amorphous InGaZnO4, O atom (bonded to 2 Ga and 1 Zn; 3.29 Å from the defect) at an O vacancy (charge 0; the missing O was bonded to 2 Ga and 1 Zn; nearest metals Ga at 2.3 Å, Zn at 2.7 Å, Ga at 3.1 Å, Ga at 3.2 Å and Zn at 3.5 Å); r2SCAN meta-GGA (remark: not checked against measurements; a learned potential made the glass; includes a lasting rearrangement of the glass; with the core hole its sign may differ); ΔE$_B$(O 1s, initial state) with respect to the pristine-film O average: 0.18 eV; O 1s BE shift (initial state only, same atom, defective minus pristine): 0.06 eV
amorphous indium gallium zinc oxide with an atomic ratio of In:Ga:Zn = 2:1:1, O atom (bonded to 2 In and 2 Zn; 3.22 Å from the defect) at interstitial H (charge -1; as H on metal; nearest metals In at 1.8 Å, In at 2.3 Å, Zn at 2.4 Å, Zn at 3.0 Å and Zn at 3.1 Å); r2SCAN meta-GGA (remark: not checked against measurements; a learned potential made the glass; usually not the lowest form at this charge; without the cell's charged background, about 0.2 eV higher per unit of positive charge; with the core hole its sign may differ); ΔE$_B$(O 1s, initial state) with respect to the pristine-film O average: 0.23 eV; O 1s BE shift (initial state only, same atom, defective minus pristine): 0.14 eV
amorphous In-Ga-Zn oxide (In:Ga:Zn = 1:1:2), O atom (bonded to 2 In, 1 Ga and 1 Zn; 2.78 Å from the defect) at an O vacancy holding one H (charge +1; as H on metal; the missing O was bonded to 1 In, 1 Ga and 2 Zn; nearest metals Zn at 1.6 Å, In at 2.0 Å, Ga at 2.5 Å, Zn at 3.1 Å and Zn at 3.3 Å); r2SCAN meta-GGA (remark: not checked against measurements; a learned potential made the glass; includes a lasting rearrangement of the glass; without the cell's charged background, about 0.2 eV higher per unit of positive charge; with the core hole its sign may differ); ΔE$_B$(O 1s, initial state) with respect to the pristine-film O average: -0.13 eV; O 1s BE shift (initial state only, same atom, defective minus pristine): 0.19 eV
amorphous In-Ga-O with In:Ga = 1:1, O atom (bonded to 2 In and 1 Ga; 2.93 Å from the defect) at an O vacancy holding one H (charge -1; as H on metal; the missing O was bonded to 1 In and 2 Ga; nearest metals Ga at 1.9 Å, Ga at 2.0 Å, In at 2.2 Å, In at 3.1 Å and Ga at 3.2 Å); r2SCAN meta-GGA (remark: not checked against measurements; a learned potential made the glass; it may ionize in a larger cell; metals trap two of the electrons, and in HSE06 such forms are almost never as stable as charge +1; without the cell's charged background, about 0.2 eV higher per unit of positive charge; with the core hole its sign may differ); ΔE$_B$(O 1s, initial state) with respect to the pristine-film O average: -0.34 eV; O 1s BE shift (initial state only, same atom, defective minus pristine): 0.10 eV